adsorbate-free Al(111), surface Al atom (bonded to 7 Al, and to O of the adsorbate; 0.3 Å above the adsorbate-free surface's top heavy atom) beside intact adsorbed acetylacetone (enol), surface coverage 0.91 nm⁻² by r²SCAN+rVV10 -> shortest bond length Al-Al 2.77 Å, longest bond length Al-Al 3.01 Å, bond length Al-O (to the adsorbate) 1.95 Å